| Formula | Space group | Case | Theory | Remark | Result |
|---|---|---|---|---|---|
| Ag2In | R3m | (11-20) surface, 4.5 Å film | r²SCAN | doubtful: it includes the strain energy of another functional's geometry | specific surface energy 0.73 J/m² |
| GaAl₂ | I4/mmm | - | revPBE | - | density of states N(E) averaged over approximately EF ± 0.2 eV 0.418 states/eV per atom |
| alpha-Si₃N₄ | - | O-for-N substitution (ON) (site 4 of 4), site fraction 1/16 | PBEsol | - | substitution energy 1.22 eV |
| Cs₂CdS₂O₆ | R3̄m | - | PBEsol | - | theoretical density 4.669 g cm⁻³; average nearest-neighbor distance 1.898 Å; lattice parameter a 5.634 Å; mean interatomic distance between sulfur and its 3 nearest neighbouring atoms 1.548 Å |
| SrCaTi₂O₆ | I4̄2m | Bi-for-Ca substitution (BiCa), site fraction 1/4 | HSEsol | - | calculated energy of the lowest unoccupied state relative to the highest occupied state 0.000 eV; largest atomic spin magnetic moment 0.139 μ_B |
| TiTaC₂(112̄0) slab | R3̄m | d_slab = 4.6 Å | PBEsol | - | density of states N(E) averaged over approximately EF ± 0.2 eV 0.548 states/eV per atom |
| zincblende AlAs(1 1 0) slab | - | d_slab = 4.1 Å | PBE+D4 | doubtful: it includes the strain energy of another functional's geometry | specific surface energy 0.79 J/m² |
| NaPd₃O₄ | Pm3̄n | - | LAK | - | density of states N(E) averaged over approximately EF ± 0.4 eV 0.346 states/eV per atom |